Within DFT-r2SCAN, B2 CoGa (space group Pm-3m, no. 221) (+3.6% uniaxial strain parallel to [001]) (remark: doubtful: the average over energy may be far from the value at the Fermi level itself, and can even change the other way) is found to have a density of states N(E) averaged over approximately E<sub>F</sub> ± 0.2 eV of 0.529 states/eV per atom.